Crystal	Space group	Functional	Result
C10H20O3S2	P-1	r2SCAN+rVV10	mean Bader basin volume (C) 7.9 Å³; mean Bader basin volume (H) 6.3 Å³; mean Bader basin volume (O) 13.5 Å³; mean Bader basin volume (S) 26.0 Å³
Mg9Si5	R32, no. 155	r2SCAN	bulk modulus 61 GPa
C8H10BrN3O2	Cc, no. 9	r2SCAN+rVV10	shear modulus 7.4 GPa; Young's modulus 19.9 GPa; Poisson ratio 0.33; density 1.88 g/cm³; hydrostatic bulk modulus 17.1 GPa; universal anisotropy index 3.2
AlNbV2	Fm-3m, no. 225	r2SCAN	electrons per atom (filled shells, Nb 4d) 4.5; band centre from the valence band top (filled shells, Nb 4d) -1.70 eV; electrons per atom (filled shells, V 3d) 3.9; band centre from the valence band top (filled shells, V 3d) -1.26 eV; electrons per atom (filled shells, Al 3p) 2.6; band centre from the valence band top (filled shells, Al 3p) -2.25 eV